Computed values

Calculations on the band of the Si-O stretch of OH bonded to Hf and Si (one mode per cell) at the reacting site after the step O-HfI3* + H → O-HfI2* + HI (earlier: HfI4 binds at O-H and loses I as HI) on SiO2(101) (α-cristobalite, 4.9 single silanols/nm²) (cell area 1.6 nm²) with rev-vdW-DF2 (remark: the product may have lower forms) yield a mean bond length ⟨r⟩ of the stretching bonds of 1.697 angstrom.